DFT results

Si(100)-(2×1), with one H on each dimer atom, band of the Si-H stretch of SiH bonded to three Si (the higher in wavenumber of 2 such; one mode per cell) at the reacting site after the step Si-H* + Hf(MeCp)2Me(OMe) → Si-Hf(MeCp)2(OMe)* + CH4, 1.2 nm² cell
functional: r2SCAN+rVV10
remark: the product may have lower forms
average interatomic distance in the bonds that stretch: 1.485 Å
Cartesian IFC between the bonded atoms in the bond direction: 16.5 eV/Å²

reaction Mo((CH3)3CN)2(N(CH3)2)2* → Mo(CH3C(CH2)(CH3)N)((CH3)3CN)(N(CH3)2)2* + H* on Mo(321) precovered with 3.0 N(CH3)2 per nm², 1.67 nm² surface supercell
functional: harmonic transition-state theory on rev-vdW-DF2
remark: this method missed its lab check on clean surfaces' barriers; any barrier to entering the layer is left out; may be too fast, as any rise to the separated fragments isn't counted
decadic logarithm of the reactive sticking coefficient at 300 °C in the absence of blocking by the layer: -12.0

rutile SnO2 (P42/mnm), In on Sn's site next to In on Sn's site, charge -1, spin 1/2, about Cs symmetry, nucleus: In with 6 O at 2.06 to 2.21 Å, part of the defect, 2.21 Å from the atom with the most spin
functional: HSE06
remark: the isotropic part lacks core polarization
A_iso(¹¹⁵In): -56.8 MHz
b(¹¹⁵In) (A∥ = a + 2b): -1.43 MHz

β-Si3N4(0001) surface with 6.0 NH2/nm² and 6.0 NH/nm², reaction N-H* + N-Ta(NH2)4* → (N)2Ta(NH2)3* + NH3 (condensation; following N-H* + TaCl5 → N-TaCl4* + HCl and then N-TaCl4* + NH3 → N-TaCl3(NH2)* + HCl and then N-TaCl3(NH2)* + NH3 → N-TaCl2(NH2)2* + HCl and then N-TaCl2(NH2)2* + NH3 → N-TaCl(NH2)3* + HCl and then N-TaCl(NH2)3* + NH3 → N-Ta(NH2)4* + HCl; the grafted Ta is bonded to one NH of the surface), 1.50 nm² surface cell
functional: rev-vdW-DF2//r2SCAN+rVV10
remark: not checked against measurements; may be largely strain
reaction energy ΔE with the products at infinite separation: 0.70 eV
ΔEr to the adsorbed state, before desorption: 0.53 eV
ΔE_des (gaseous product): 0.18 eV

oxygen vacancy, low-density amorphous InGaZnO4, 4.75 g/cc, per-site values, averaged
functional: HSE06 (relaxed in HSE06)
remark: a learned potential made the glass; not checked against measurements
lowest single-hop barrier, charge +2, vacancy moving: 0.75 eV

SiO2 (amorphous, 1.4 free OH/nm²), one impact of a neutral 50 eV Ar atom, incident at 55° from the normal, on a line that passes 1.36 Å from O 3.6 Å below the top and 1.60 Å from O 4.2 Å below the top, slab at 0 K, depths below the host's highest atom, negative above it
functional: r2SCAN molecular dynamics
remark: one trajectory, not a mean; a learned potential made the glass
depth of the projectile at t = 508.3 fs: -0.18 Å

gas-phase ligand exchange MnCp2 + Al(CH3)3 → Mn(CH3)Cp + Al(CH3)2Cp
functional: r2SCAN-D4//ωB97X-D3(BJ)
remark: not checked against measurements; a ground state's spin is unsure
ΔH of reaction at 298 K: 49.0 kJ mol⁻¹

molybdenum at the coincidence interface joining Ir(111) to bcc Ta(110), one solute atom per 0.77 nm², with Ta strained 0.8% and -1.3% to fit a 6:5 surface-cell match at 19.5° rotation
functional: RPBE
remark: the same calculation in r2SCAN missed its lab check; an idealized interface, with no sites tried inside the Ta; the conductor would break within itself first
Rice-Wang change in work of separation per solute atom, solute on the Ir fracture surface (negative if embrittling): -0.44 eV

wz-AlN:Mg,Zr with 16.7% Mg and 16.7% Zr as percentages of all cation sites, (0001)-oriented film at +1% epitaxial strain, biaxial, one Al32Mg8Zr8N48 special quasirandom structure, uniform switching through the hexagonal layered (h-BN-type) phase
functional: LDA
remark: not checked against measurements
energy barrier to polarisation reversal, ΔEb: 158.0 meV per formula unit
relative energy of the reversed state (initial state = 0, dopants not redistributed): -6.7 meV per formula unit
half the switched polarization along c: 107.1 μC/cm²

Si3H8_ad → SiH3SiH2_ad + SiH3_ad on Cl-precovered NiSi2(111) (Si-term., 8.7 Cl_ad/nm²), 1.15 nm² surface supercell
functional: harmonic transition-state theory on r2SCAN+rVV10//rev-vdW-DF2
remark: the same calculation in rev-vdW-DF2 missed its lab check on clean surfaces' barriers; the surface itself rearranges; no saddle, and the path may rise further
200 °C forward rate constant, log10(k/s⁻¹): -16.4
300 °C forward rate constant, log10(k/s⁻¹): -11.1
400 °C forward rate constant, log10(k/s⁻¹): -7.3
decadic logarithm of the reactive sticking coefficient at 300 °C in the absence of blocking by the layer: -24.5

α-Al2O3 (R-3c, no. 167), (F_{O} + F_{O}) complex, charge +1, spin 1/2, about C2 symmetry, nucleus: O with 4 Al at 1.86 to 1.99 Å, 1.99 Å from the atom with the most spin
functional: r2SCAN on HSE06 geometries
remark: this charge is never the stable one
electric quadrupole interaction constant eQV_zz/h of O-17: 2.05 MHz
local spin population from Voronoi analysis: 0.099 electrons

aqueous conversion of [Ga(C6H19N4)(OH)(H2O)2]³⁺ (octahedral, singlet, ligand bound by 3 amine N, protonated at amine N) to [Ga(C6H18N4)(H2O)2]³⁺ (octahedral, singlet, ligand bound by 4 amine N), balanced by liquid water; ligand, in any protonation state: triethylenetetramine
functional: LC-ωPBE-D3(BJ)/SMD//B3LYP-D4 with no outer waters
remark: not checked against measurements
standard ΔG at 25 °C: -5.2 kJ mol⁻¹